DFT results

formula	case	functional	remark	result
gaseous RuCl2(CO)4	name: tetracarbonyldichlororuthenium	ωB97M-V without VV10//ωB97X-D3(BJ)	-	dipole moment 5.54 D
MoCl<sub>5</sub> on Si-terminated Mo<sub>5</sub>Si<sub>3</sub>(110)	-	detailed balance with unit sticking on RPBE//rev-vdW-DF2	the same calculation in rev-vdW-DF2 missed its lab check on binding energies	log10 of the desorption rate constant in s⁻¹ (200 °C) -0.6; log10 of the desorption rate constant in s⁻¹ (300 °C) 2.8; log10 of the desorption rate constant in s⁻¹ (400 °C) 5.2